{"compound": "amorphous oxide with a metal composition of In:Ga:Zn = 2:1:1", "system": "Zn atom (bonded to 4 O; 2.26 Å from the defect) at interstitial H (charge -1; as a hydroxyl; nearest metals Ga at 2.2 Å, Zn at 2.3 Å, In at 2.4 Å, In at 3.0 Å and In at 3.0 Å)", "method": "LAK on r2SCAN geometries", "remark": "such values missed their lab check; a learned potential made the glass; it may ionize in a larger cell; metals trap two of the electrons, and in HSE06 such forms are almost never as stable as charge +1", "quadrupole coupling C_Q of ⁶⁷Zn [MHz]": 17.4}
{"compound": "the aqueous cleavage of the Si-Ge bond of Si(OH)2F-GeH3 (a cluster model of SiGe) by OH⁻", "system": "3 further explicit waters, etchant at 1 mol/L, associative path", "method": "LC-ωPBE-D3(BJ)/SMD//B3LYP-D4", "remark": "this method missed its lab check", "Gibbs energy of the product complex relative to the separated reactants (25 °C) [kJ/mol]": -108.9}